Q: What does HSE give for the Sc–Ta complex (Sc_{Zr}–Ta_{Zr}) in monoclinic zirconia in P21/c (charge +1, spin 1/2, about C1 symmetry, nucleus: Sc with 7 O at 2.06 to 2.27 Å, part of the defect, 2.14 Å from the atom with the most spin) (remark: transition-metal guests' couplings missed their lab check)?
A: The ⁴⁵Sc HFC principal component A_ii (smallest by absolute value) is -12.9 MHz, the ⁴⁵Sc A-tensor principal component of intermediate magnitude is -13.8 MHz, the largest-magnitude principal value of the ⁴⁵Sc hyperfine tensor is -14.3 MHz and the core-polarisation contribution to A_iso(⁴⁵Sc) is 1.63 MHz.